Simulation summary

Na3HF2 [C2/m], +1.6% uniaxial strain along [100], other dimensions held by HSE06@PBE => calculated minimum vertical band gap 5.329 eV
monoclinic MgCd2ZnTe4 [Cm] by TPSS => calculated minimum vertical band gap 1.312 eV